{"compound": "aminated monoclinic HfO2(001) slab with 3.8 NH2 and 3.8 OH per nm², both in bridge sites", "system": "F atom (bonded to Si; accepting an H bond from N) of intact adsorbed SiF4, at a coverage of 0.95/nm²", "method": "r2SCAN ΔSCF on r2SCAN+rVV10 geometries", "remark": "not checked against measurements; the surface is metastable, as it has a lower form", "F 1s core-level shift (CLS) from the line of F bound to Si in gas-phase SiF4 [eV]": -3.74, "initial-state contribution to the fluorine 1s chemical shift from fluorine bonded to silicon in SiF4 vapour [eV]": -2.21, "final-state relaxation contribution to the F 1s chemical shift from fluorine bonded to silicon in the free SiF4 molecule [eV]": -1.53}